DFT results

## zinc metagermanate (C2/c), +1.2% uniaxial strain along [001]
DFT-PBE results
calculated lowest direct band-gap energy E_dir: 2.223 eV

## Co4HfV4Zr (Cmmm)
DFT-PBE results
electronic DOS in a window of about ±0.2 eV centered on the Fermi energy: 0.823 states/eV per atom

## MoSeTe (P63mc), -0.8% biaxial strain in the (0001) plane
PBEsol0 results
calculated lowest direct band-gap energy E_dir: 2.600 eV

## hcp silver (P63/mmc), -0.5% uniaxial strain along [0001]
SCC-DFTB (tight binding) results
electronic DOS in a window of about ±0.2 eV centered on the Fermi energy: 0.354 states/eV per atom
average Fermi velocity: 10.71 10⁵ m/s
strain energy E_s: 0.073 meV atom⁻¹
tension-positive uniaxial stress: -0.426 GPa